Relaxed structures from a DFT study of interstitial O near the interface of orthorhombic Hf0.5Zr0.5O2(100) on amorphous SiO2

They can include metastable forms and reference structures, such as a clean host or a free molecule. Learned potentials proposed many of the starting structures, and made any amorphous part.

A periodic cell (Hf25O175Si37Zr25), relaxed in r2SCAN:
262
Lattice="11.3069 0 0 0.0483 11.343 0 0 0 25.8547" pbc="T T T"
O 9.667 7.976 0.007
O 11.173 10.258 0.025
O 6.719 1.04 0.143
O 9.292 1.837 0.244
O 2.858 5.999 0.155
O 4.926 7.639 0.223
O 0.322 6.759 0.314
O 7.246 8.822 0.255
O 4.868 4.093 0.391
O 2.43 10.911 0.374
Zr 2.416 1.824 0.946
Zr 9.098 4.092 0.92
Hf 1.077 4.951 0.931
Hf 3.541 9.294 1.073
Zr 11.285 8.591 1.18
Hf 5.902 2.749 1.342
Zr 4.633 5.821 1.277
Zr 6.825 10.677 1.274
Hf 10.451 0.59 1.427
Hf 8.219 7.378 1.396
O 8.791 10.713 1.739
O 4.246 1.566 1.774
O 10.902 3.653 1.806
O 6.583 6.171 1.843
O 1.849 8.416 1.877
O 7.682 3.291 2.409
O 2.015 3.391 2.425
O 5.315 10.06 2.412
O 0.928 1.068 2.465
O 8.887 5.582 2.564
O 9.909 7.901 2.555
O 6.48 0.994 2.733
O 3.207 5.558 2.653
O 4.153 7.893 2.653
O 11.034 10.213 2.678
O 0.695 6.087 2.923
O 5.283 3.99 2.996
O 7.479 8.642 2.966
O 3.003 10.693 3.022
O 9.777 1.593 3.097
Zr 4.595 0.483 3.621
Zr 0.253 2.831 3.604
Zr 7.049 5.087 3.633
Zr 2.419 7.297 3.607
Zr 9.269 9.669 3.723
Hf 7.942 1.783 4.011
Hf 3.418 4.049 4.004
Hf 10.296 6.274 4
Hf 5.643 8.563 3.96
Hf 1.249 10.868 3.98
O 3.47 1.955 4.444
O 10.314 4.209 4.498
O 5.811 6.497 4.455
O 1.245 8.774 4.482
O 8.084 11.068 4.532
O 5.055 10.31 5.035
O 0.498 1.266 5.053
O 7.283 3.526 5.052
O 2.749 5.785 5.115
O 9.565 8.06 5.055
O 1.661 3.537 5.207
O 8.459 5.797 5.203
O 6.169 1.262 5.315
O 3.937 8.053 5.254
O 10.701 10.356 5.26
O 9.16 1.981 5.738
O 4.67 4.216 5.703
O 0.178 6.491 5.697
O 6.954 8.776 5.671
O 2.45 11.049 5.723
Zr 0.104 8.602 6.246
Zr 2.286 1.787 6.286
Zr 9.104 4.054 6.281
Zr 4.561 6.32 6.277
Zr 6.843 10.856 6.291
Hf 10.371 0.613 6.623
Hf 5.846 2.851 6.636
Hf 1.364 5.112 6.649
Hf 8.118 7.386 6.584
Hf 3.63 9.642 6.615
O 4.14 1.688 7.141
O 6.422 6.196 7.096
O 1.933 8.477 7.115
O 10.937 3.953 7.155
O 8.684 10.788 7.216
O 9.916 7.922 7.641
O 0.828 1.116 7.664
O 7.619 3.401 7.718
O 3.143 5.622 7.69
O 5.395 10.184 7.655
O 8.773 5.664 7.834
O 11.121 10.183 7.797
O 1.981 3.374 7.885
O 4.26 7.932 7.863
O 6.527 1.097 7.951
O 0.745 6.233 8.341
O 7.522 8.504 8.319
O 9.731 1.699 8.355
O 5.242 3.914 8.402
O 3.049 10.768 8.373
Zr 9.349 9.624 8.807
Zr 4.707 0.636 8.931
Zr 0.152 2.873 8.947
Zr 6.929 5.194 8.912
Zr 2.489 7.402 8.917
Hf 10.222 6.347 9.21
Hf 1.242 10.856 9.237
Hf 7.889 1.968 9.305
Hf 3.409 4.048 9.308
Hf 5.695 8.631 9.253
O 5.662 6.553 9.675
O 1.233 8.791 9.687
O 3.475 1.976 9.849
O 10.275 4.345 9.799
O 8.163 11.13 9.962
O 0.565 1.236 10.241
O 9.558 8.11 10.237
O 5.063 10.4 10.237
O 2.73 5.792 10.261
O 10.71 10.389 10.32
O 7.251 3.648 10.42
O 8.381 5.92 10.415
O 1.55 3.557 10.512
O 6.118 1.369 10.594
O 3.842 8.156 10.573
O 9.238 2.18 10.845
O 6.908 8.878 10.925
O 11.323 6.518 11.024
O 4.608 4.225 11.08
O 2.348 10.956 11.215
Zr 0.041 8.649 11.438
O 8.498 11.029 11.397
Zr 8.995 4.215 11.515
Zr 4.425 6.367 11.486
Zr 2.294 1.804 11.597
Zr 6.465 10.853 11.62
Hf 10.351 0.664 11.689
Hf 8.207 7.527 11.824
Hf 1.208 5.159 11.962
Hf 5.83 2.982 12.202
O 6.366 6.414 12.176
Hf 3.266 9.49 12.335
O 1.689 8.34 12.376
O 10.838 3.903 12.52
O 3.971 1.433 12.758
O 0.64 1.508 12.759
O 2.913 6.015 12.832
O 9.843 8.18 12.904
O 10.73 10.401 12.931
O 2.27 3.483 12.98
O 8.78 5.821 12.988
O 5.038 10.464 13.122
O 6.397 1.137 13.184
O 7.427 3.857 13.203
O 4.605 7.805 13.209
O 9.594 1.732 13.326
Si 10.93 2.584 13.499
O 7.254 8.405 13.465
Si 6.099 7.315 13.576
Si 4.964 0.623 13.796
O 4.79 3.669 13.758
O 0.726 5.872 13.819
Si 10.242 9.31 14.028
Si 7.806 5.184 14.15
O 2.646 9.976 14.192
Si 3.255 3.658 14.286
Si 2.197 6.212 14.353
O 6.543 6.135 14.637
O 0.241 8.855 14.828
O 0.126 2.887 14.968
O 2.91 4.995 15.141
O 9.094 9.613 15.122
O 2.441 7.544 15.21
Si 1.813 9.04 15.2
O 4.819 0.781 15.4
O 2.941 2.456 15.353
O 8.702 4.994 15.486
O 0.375 0.383 16.001
Si 11.21 1.91 16.229
Si 4.113 1.954 16.333
O 9.518 7.378 16.441
O 9.617 1.824 16.531
O 5.089 3.237 16.578
Si 9.164 8.96 16.623
Si 9.414 5.785 16.728
O 1.721 9.621 16.731
O 10.81 5.038 17.083
Si 0.48 10.572 17.158
O 0.655 2.686 17.43
O 7.526 3.108 17.395
O 7.738 9.131 17.417
O 10.379 9.754 17.368
O 3.635 1.491 17.825
Si 8.788 2.237 17.846
Si 6.061 3.603 17.813
O 8.624 5.614 18.114
Si 11.133 3.862 18.17
O 6.097 5.173 18.237
O 0.678 0.064 18.526
O 8.27 0.902 18.583
O 9.784 3.144 18.761
Si 7.054 8.928 18.898
O 5.571 2.714 19.074
Si 7.356 5.841 19.051
O 5.438 9.048 19.171
Si 4.211 1.872 19.317
O 0.718 4.392 19.372
O 7.331 7.414 19.353
O 1.345 6.944 19.718
O 7.741 10.015 19.875
Si 8.452 0.089 19.96
O 0.577 9.396 20.038
Si 0.279 10.965 20.013
O 4.591 0.517 20.089
O 10.036 11.184 20.283
O 3.291 2.706 20.383
Si 1.208 5.486 20.408
O 7.517 5.094 20.47
O 3.091 8.804 20.481
Si 1.564 8.284 20.599
Si 4.701 8.823 20.619
O 2.661 5.142 20.991
O 1.009 0.457 21.136
O 7.899 1.002 21.15
O 5.112 4.375 21.208
Si 3.598 3.926 21.441
O 5.185 7.462 21.356
Si 4.669 0.183 21.679
Si 6.605 4.649 21.724
O 0.186 5.573 21.664
O 5.139 9.976 21.677
O 1.047 7.999 22.117
O 7.242 3.305 22.328
O 3.262 0.378 22.393
Si 7.209 1.704 22.394
O 5.699 1.139 22.476
Si 1.696 0.65 22.566
Si 0.439 6.665 22.836
O 6.496 5.8 22.861
Si 5.451 7.039 22.898
O 3.415 3.661 23.038
O 1.417 2.134 23.151
O 8.047 1.352 23.745
O 4.075 6.686 23.655
O 10.382 6.788 23.684
O 6.149 8.245 23.747
O 1.209 10.922 23.67
O 1.598 6.231 23.858
Si 2.533 2.844 24.129
Si 2.813 6.95 24.668
O 3.321 1.722 24.968
Si 7.911 1.867 25.249
O 2.642 8.477 25.17
Si 10.174 6.432 25.266
Si 5.861 8.674 25.258
Si 1.125 11.091 25.258
O 1.877 3.575 25.477
O 10.673 4.779 25.503
O 7.429 3.374 25.614
O 5.19 10.098 25.649
O 0.584 1.217 25.786
O 8.627 5.881 25.805

A periodic cell (Hf25O175Si37Zr25, charge -2), relaxed in r2SCAN:
262
Lattice="11.3069 0 0 0.0483 11.343 0 0 0 25.8547" pbc="T T T"
O 9.67 8 0.003
O 11.177 10.267 0.015
O 6.715 1.065 0.116
O 9.294 1.867 0.231
O 2.864 6.013 0.166
O 4.925 7.651 0.23
O 7.245 8.845 0.243
O 0.329 6.79 0.309
O 4.88 4.137 0.36
O 2.431 10.93 0.362
Zr 9.092 4.126 0.924
Hf 1.078 4.98 0.948
Zr 2.399 1.848 0.952
Hf 3.543 9.328 1.099
Zr 11.281 8.614 1.195
Hf 5.892 2.785 1.325
Zr 4.632 5.837 1.307
Zr 6.823 10.708 1.266
Hf 10.445 0.616 1.422
Hf 8.216 7.406 1.4
O 4.239 1.603 1.748
O 8.785 10.74 1.709
O 10.896 3.68 1.788
O 6.585 6.204 1.834
O 1.847 8.447 1.868
O 0.924 1.092 2.434
O 7.668 3.326 2.387
O 2.003 3.421 2.404
O 5.31 10.084 2.394
O 8.882 5.615 2.557
O 9.899 7.931 2.558
O 6.466 1.03 2.701
O 3.178 5.59 2.654
O 4.139 7.922 2.663
O 11.017 10.245 2.671
O 0.677 6.119 2.912
O 5.265 4.048 2.956
O 7.471 8.674 2.952
O 2.999 10.719 2.987
O 9.761 1.627 3.069
Zr 4.594 0.518 3.62
Zr 0.238 2.862 3.607
Zr 7.047 5.128 3.645
Zr 2.405 7.334 3.637
Zr 9.258 9.699 3.735
Hf 7.927 1.822 4.002
Hf 3.408 4.088 4.014
Hf 10.288 6.307 4.018
Hf 5.64 8.593 3.972
Hf 1.247 10.885 3.975
O 3.466 1.995 4.406
O 5.799 6.529 4.439
O 10.301 4.243 4.476
O 1.226 8.8 4.48
O 8.064 11.107 4.485
O 0.483 1.288 4.994
O 7.266 3.564 5.028
O 5.039 10.341 5.013
O 2.73 5.822 5.115
O 9.549 8.101 5.06
O 1.65 3.569 5.189
O 8.454 5.838 5.206
O 6.148 1.302 5.273
O 3.929 8.083 5.262
O 10.709 10.383 5.256
O 9.142 2.019 5.712
O 4.659 4.259 5.682
O 0.168 6.531 5.696
O 6.943 8.808 5.657
O 2.459 11.085 5.682
Zr 2.272 1.818 6.28
Zr 9.084 4.091 6.302
Zr 4.549 6.352 6.302
Zr 0.051 8.646 6.3
Zr 6.824 10.901 6.291
Hf 10.337 0.638 6.607
Hf 5.832 2.879 6.646
Hf 8.113 7.442 6.621
Hf 3.611 9.685 6.63
Hf 1.343 5.143 6.661
O 4.111 1.734 7.13
O 10.927 3.983 7.12
O 6.412 6.242 7.087
O 1.9 8.544 7.117
O 8.668 10.802 7.118
O 0.801 1.145 7.561
O 5.377 10.222 7.632
O 7.603 3.434 7.69
O 3.121 5.667 7.685
O 9.89 7.961 7.659
O 8.763 5.7 7.841
O 11.028 10.243 7.841
O 6.479 1.162 7.892
O 1.981 3.402 7.876
O 4.234 7.977 7.872
O 9.731 1.728 8.345
O 0.726 6.259 8.335
O 7.495 8.55 8.325
O 5.218 3.964 8.38
O 3.018 10.824 8.353
Zr 0.165 2.884 8.942
Zr 6.922 5.222 8.921
Zr 2.467 7.433 8.928
Zr 9.219 9.782 8.925
Zr 4.704 0.665 8.955
Hf 10.202 6.429 9.233
Hf 1.192 10.869 9.218
Hf 7.905 1.897 9.308
Hf 3.396 4.059 9.345
Hf 5.677 8.686 9.281
O 5.654 6.59 9.667
O 1.16 8.782 9.66
O 10.254 4.355 9.789
O 8.063 11.208 9.816
O 3.509 2.014 9.917
O 0.703 1.286 10.072
O 5.093 10.449 10.214
O 2.723 5.833 10.256
O 9.574 8.187 10.261
O 7.273 3.695 10.388
O 8.387 5.986 10.414
O 10.658 10.487 10.426
O 1.535 3.605 10.505
O 6.119 1.462 10.565
O 3.849 8.211 10.573
O 9.152 2.138 10.949
O 11.31 6.523 11.038
O 6.902 8.863 10.951
O 4.628 4.291 11.053
O 2.255 10.867 11.141
Zr 9.016 4.248 11.477
Zr 4.424 6.412 11.477
Zr 0.092 8.718 11.466
Zr 2.169 1.707 11.579
Zr 6.664 10.929 11.599
Hf 8.217 7.575 11.872
Hf 9.88 0.471 11.969
Hf 1.187 5.157 11.956
Hf 5.905 3.043 12.106
O 6.37 6.355 12.17
O 1.771 8.317 12.34
Hf 3.301 9.564 12.322
O 10.806 3.906 12.535
O 8.395 10.731 12.452
O 0.437 1.45 12.607
O 2.926 5.934 12.822
O 3.571 1.031 12.921
O 9.908 8.155 12.926
O 2.183 3.386 12.973
O 8.787 5.809 12.987
O 10.981 10.323 13.035
O 6.174 1.227 13.086
O 5.162 10.371 13.091
O 7.461 3.821 13.194
O 4.616 7.724 13.237
O 9.512 1.777 13.525
Si 10.903 2.557 13.466
O 4.706 3.463 13.646
Si 6.098 7.202 13.597
O 7.295 8.239 13.582
Si 4.859 0.513 13.756
O 0.753 5.836 13.848
Si 7.83 5.141 14.136
Si 10.338 9.248 14.062
Si 3.207 3.532 14.243
O 2.699 9.884 14.231
Si 2.244 6.131 14.349
O 6.505 5.986 14.643
O 0.208 2.801 14.921
O 0.291 8.719 14.911
O 2.945 4.888 15.11
O 2.51 7.44 15.247
Si 1.874 8.935 15.224
O 9.187 9.584 15.153
O 4.836 0.696 15.386
O 2.934 2.382 15.381
O 8.733 4.974 15.48
O 0.436 0.322 16.014
Si 11.271 1.856 16.194
Si 4.147 1.877 16.299
O 9.678 1.765 16.525
O 5.133 3.163 16.542
O 9.552 7.345 16.487
Si 9.23 8.934 16.64
Si 9.446 5.748 16.722
O 1.788 9.547 16.757
O 10.84 4.993 17.072
Si 0.553 10.512 17.164
O 0.691 2.646 17.413
O 7.57 3.064 17.367
O 7.797 9.127 17.431
O 10.444 9.711 17.413
O 3.683 1.445 17.816
Si 8.827 2.186 17.817
Si 6.098 3.553 17.767
O 8.664 5.561 18.117
Si 11.16 3.813 18.151
O 6.133 5.127 18.195
O 0.765 0.012 18.532
O 8.279 0.866 18.569
O 9.816 3.089 18.748
Si 7.095 8.908 18.895
Si 7.377 5.803 19.021
O 5.609 2.693 19.054
O 5.48 9.045 19.178
Si 4.248 1.851 19.295
O 7.341 7.378 19.318
O 0.716 4.365 19.372
O 1.343 6.926 19.713
O 7.789 9.979 19.893
Si 8.481 0.068 19.951
Si 0.318 10.953 20.009
O 4.628 0.507 20.092
O 0.581 9.378 20.082
O 10.074 11.2 20.254
O 3.321 2.69 20.358
Si 1.208 5.466 20.4
O 3.113 8.779 20.447
O 7.523 5.081 20.456
Si 1.586 8.262 20.598
Si 4.723 8.812 20.614
O 2.67 5.122 20.964
O 1.034 0.457 21.132
O 7.924 0.978 21.145
O 5.119 4.37 21.191
Si 3.608 3.91 21.423
O 5.202 7.454 21.359
Si 4.685 0.176 21.681
Si 6.61 4.641 21.71
O 0.203 5.559 21.67
O 5.136 9.964 21.682
O 1.099 7.97 22.12
O 7.249 3.293 22.3
O 3.278 0.389 22.388
Si 7.233 1.691 22.386
O 5.727 1.119 22.476
Si 1.711 0.66 22.567
O 6.505 5.79 22.849
Si 0.466 6.65 22.847
Si 5.459 7.03 22.907
O 3.421 3.655 23.018
O 1.421 2.148 23.133
O 8.072 1.364 23.737
O 4.082 6.676 23.654
O 10.403 6.806 23.679
O 1.218 10.932 23.663
O 6.152 8.237 23.753
O 1.619 6.215 23.868
Si 2.53 2.86 24.129
Si 2.826 6.959 24.682
O 3.315 1.733 24.957
Si 7.915 1.894 25.241
O 2.655 8.49 25.155
Si 10.181 6.458 25.269
Si 5.855 8.684 25.265
Si 1.126 11.105 25.255
O 1.874 3.598 25.466
O 10.675 4.81 25.498
O 7.434 3.402 25.586
O 5.185 10.112 25.632
O 0.577 1.234 25.76
O 8.628 5.91 25.794

A periodic cell (Hf25O175Si37Zr25, charge +1, net moment 1 μB), relaxed in r2SCAN:
262
Lattice="11.3069 0 0 0.0483 11.343 0 0 0 25.8547" pbc="T T T"
O 11.177 10.276 0.023
O 6.723 1.063 0.148
O 2.861 6.007 0.162
O 4.935 7.651 0.215
O 7.254 8.835 0.243
O 9.299 1.875 0.276
O 0.325 6.771 0.31
O 4.868 4.107 0.395
O 2.438 10.916 0.365
Zr 2.423 1.84 0.936
Zr 9.106 4.114 0.924
Hf 1.081 4.962 0.915
Hf 3.547 9.291 1.034
Zr 11.289 8.605 1.168
Hf 5.911 2.77 1.344
Zr 4.64 5.837 1.275
Zr 6.829 10.69 1.256
Hf 10.463 0.608 1.423
Hf 8.227 7.397 1.383
O 8.796 10.732 1.732
O 4.252 1.588 1.769
O 10.909 3.681 1.814
O 6.591 6.192 1.844
O 1.854 8.441 1.871
O 7.69 3.317 2.418
O 2.027 3.416 2.426
O 5.319 10.087 2.396
O 0.935 1.091 2.459
O 9.912 7.925 2.545
O 8.895 5.606 2.569
O 4.16 7.921 2.644
O 6.489 1.019 2.734
O 3.224 5.589 2.665
O 11.04 10.232 2.676
O 0.705 6.118 2.93
O 5.293 4.014 3.001
O 7.484 8.669 2.959
O 3.009 10.723 3.029
O 9.787 1.612 3.106
Zr 4.598 0.51 3.603
Zr 0.263 2.854 3.598
Zr 7.058 5.114 3.628
Zr 2.42 7.329 3.598
Zr 9.269 9.697 3.702
Hf 5.647 8.591 3.942
Hf 7.951 1.812 4.004
Hf 3.429 4.077 4.004
Hf 10.306 6.301 3.993
Hf 1.256 10.886 3.971
O 3.483 1.984 4.448
O 10.326 4.237 4.506
O 5.82 6.53 4.458
O 1.242 8.795 4.493
O 8.09 11.098 4.521
O 0.507 1.288 5.042
O 9.571 8.092 5.046
O 5.066 10.338 5.024
O 7.3 3.558 5.058
O 2.752 5.815 5.122
O 1.673 3.561 5.22
O 8.466 5.833 5.207
O 3.942 8.082 5.25
O 6.177 1.299 5.322
O 10.706 10.387 5.265
O 4.686 4.251 5.708
O 0.174 6.519 5.713
O 6.959 8.81 5.672
O 2.467 11.082 5.721
O 9.164 2.01 5.762
Zr 2.302 1.807 6.268
Zr 9.109 4.086 6.277
Zr 4.582 6.346 6.262
Zr 0.075 8.633 6.253
Zr 6.856 10.891 6.269
Hf 10.376 0.634 6.606
Hf 5.876 2.888 6.64
Hf 1.369 5.143 6.638
Hf 8.125 7.426 6.571
Hf 3.656 9.675 6.591
O 6.436 6.226 7.103
O 1.93 8.556 7.121
O 4.147 1.742 7.163
O 10.95 3.966 7.162
O 8.68 10.838 7.183
O 0.837 1.135 7.633
O 9.883 7.97 7.641
O 7.639 3.431 7.728
O 3.153 5.657 7.692
O 5.406 10.238 7.658
O 8.788 5.692 7.834
O 11.049 10.219 7.818
O 1.994 3.402 7.921
O 4.286 7.982 7.857
O 6.548 1.154 7.963
O 0.751 6.273 8.335
O 7.509 8.565 8.334
O 9.771 1.732 8.437
O 5.252 3.954 8.414
O 3.073 10.809 8.37
Zr 4.74 0.668 8.905
Zr 0.174 2.919 8.933
Zr 6.952 5.222 8.903
Zr 2.503 7.442 8.867
Zr 9.213 9.747 8.877
Hf 1.232 10.828 9.129
Hf 10.206 6.443 9.167
Hf 7.934 1.934 9.346
Hf 3.427 4.07 9.314
Hf 5.7 8.7 9.275
O 5.703 6.62 9.679
O 1.217 8.784 9.653
O 10.321 4.385 9.811
O 3.508 1.979 9.925
O 8.265 11.262 10.051
O 0.569 1.217 10.173
O 9.585 8.172 10.239
O 2.724 5.839 10.251
O 10.733 10.383 10.335
O 5.132 10.485 10.259
O 7.324 3.701 10.426
O 8.411 5.988 10.401
O 3.887 8.215 10.544
O 6.143 1.499 10.587
O 1.604 3.556 10.612
O 4.645 4.294 11.04
O 11.304 6.571 11.013
O 6.994 8.972 10.971
O 9.238 2.229 11.098
O 2.276 10.887 11.128
Zr 4.458 6.41 11.444
Zr 0.103 8.665 11.443
Hf 10.304 0.578 11.542
Zr 2.253 1.611 11.507
Zr 9.06 4.306 11.5
Zr 6.62 11.008 11.588
Hf 1.24 5.288 11.845
Hf 8.216 7.556 11.846
Hf 5.916 3.092 12.126
O 6.383 6.343 12.162
O 1.796 8.271 12.297
Hf 3.348 9.508 12.285
O 10.893 3.993 12.51
O 8.423 0.431 12.659
O 0.406 1.527 12.672
O 2.992 5.864 12.824
O 9.868 8.221 12.89
O 10.782 10.445 12.923
O 3.486 1.098 12.98
O 8.794 5.817 13.002
O 6.059 1.288 13.113
O 5.123 10.428 13.066
O 8.142 10.572 13.108
O 7.502 3.797 13.235
O 4.632 7.748 13.184
O 1.948 3.374 13.273
Si 0.352 2.941 13.454
O 4.588 3.511 13.604
Si 6.102 7.196 13.592
O 7.3 8.226 13.567
Si 4.776 0.535 13.796
O 0.788 5.879 13.77
Si 10.276 9.337 14.027
O 2.711 9.932 14.139
Si 7.843 5.145 14.167
Si 2.263 6.177 14.319
Si 3.21 3.588 14.406
O 6.487 5.973 14.626
O 0.31 8.833 14.746
O 11.087 2.725 14.893
Si 1.874 9.002 15.148
O 2.915 4.967 15.184
O 2.516 7.511 15.158
O 9.193 9.592 15.195
O 4.755 0.699 15.415
O 2.881 2.411 15.472
O 8.729 4.984 15.499
O 0.353 0.297 15.972
Si 11.075 1.777 16.206
Si 4.103 1.864 16.382
O 9.577 7.34 16.469
O 9.512 1.607 16.572
O 5.065 3.176 16.552
Si 9.244 8.918 16.682
O 1.802 9.581 16.672
Si 9.438 5.756 16.754
O 10.824 4.985 17.077
Si 0.565 10.508 17.152
O 0.564 2.609 17.338
O 7.503 3.084 17.329
O 10.486 9.675 17.416
O 7.821 9.105 17.474
Si 6.047 3.589 17.776
O 3.663 1.414 17.877
Si 8.7 2.162 17.854
Si 11.098 3.783 18.147
O 8.643 5.573 18.13
O 6.106 5.16 18.187
O 0.884 11.335 18.505
O 8.085 0.907 18.648
O 9.742 3.068 18.717
Si 7.094 8.892 18.939
Si 7.356 5.8 19.046
O 5.571 2.729 19.057
O 5.475 9.03 19.184
Si 4.251 1.843 19.351
O 0.683 4.295 19.361
O 7.342 7.367 19.37
O 1.264 6.885 19.682
O 7.787 9.96 19.936
Si 8.451 0.062 19.973
Si 0.322 10.943 19.972
O 4.696 0.515 20.13
O 0.554 9.365 20.067
O 10.074 11.243 20.08
O 3.298 2.661 20.392
Si 1.168 5.423 20.377
O 3.081 8.71 20.39
O 7.499 5.025 20.45
Si 1.546 8.221 20.561
Si 4.685 8.769 20.601
O 2.641 5.106 20.93
O 0.997 0.435 21.13
O 7.991 0.92 21.237
O 5.091 4.362 21.197
O 5.18 7.416 21.346
Si 3.58 3.91 21.425
Si 4.688 0.139 21.712
Si 6.589 4.602 21.715
O 0.182 5.507 21.664
O 5.058 9.911 21.693
O 1.082 7.927 22.092
O 7.202 3.244 22.311
O 3.268 0.408 22.376
Si 7.238 1.646 22.429
O 5.756 1.021 22.543
Si 1.696 0.648 22.553
O 6.5 5.76 22.848
Si 0.451 6.613 22.823
Si 5.46 7.004 22.89
O 3.391 3.67 23.024
O 1.403 2.13 23.141
O 4.084 6.664 23.656
O 10.395 6.776 23.671
O 6.165 8.211 23.736
O 1.222 10.92 23.665
O 8.097 1.363 23.78
O 1.602 6.192 23.863
Si 2.516 2.847 24.115
Si 2.816 6.934 24.656
O 3.314 1.731 24.957
O 2.644 8.466 25.153
Si 5.874 8.674 25.236
Si 1.132 11.103 25.25
Si 7.925 1.892 25.27
Si 10.181 6.443 25.255
O 1.871 3.582 25.469
O 10.675 4.789 25.501
O 7.433 3.397 25.626
O 5.201 10.101 25.62
O 0.59 1.229 25.78
O 8.633 5.898 25.804
O 9.676 7.99 25.845
